{"compound": "Co2Ni2Cu", "space_group": "R-3m", "method": "PBEsol", "E_f [eV/atom]": 0.05}
{"compound": "CoSbS", "space_group": "P2_13", "method": "LDA", "remark": "doubtful: it includes the strain energy of another functional's geometry", "E_f [eV/atom]": -0.55}